Computed values

Compound, Space group, Case, Functional, Remark, Result
carborundum, P63mc, "4H polytype, uniaxial strain perpendicular to (10-10), fixed lateral lattice parameters", r2SCAN meta-GGA, on a coarse k-mesh that may miss the band edges, band-gap energy at the highest point of the r2SCAN stress–strain curve 1.38 eV
molybdenum monophosphide, P-6m2, "unsupported (10-10) film with a thickness of 0.84 nm, made, thickness: 6 atomic layers, non-equivalent faces, top termination: P, top-side adsorbate: F (ordered, 9.7 atoms/nm²), T = 300 K, J ∥ [0001]", PBEsol + non-self-consistent spin-orbit coupling on rescaled r2SCAN geometries, not checked against measurements, ballistic-limit G/W (chemical potential shift Δμ = -0.2 eV) 7.72 G₀/nm; ballistic-limit G/W (chemical potential shift Δμ = -0.1 eV) 8.17 G₀/nm; ballistic-limit G/W (chemical potential shift Δμ = +0.1 eV) 7.61 G₀/nm; ballistic-limit G/W (chemical potential shift Δμ = +0.2 eV) 6.08 G₀/nm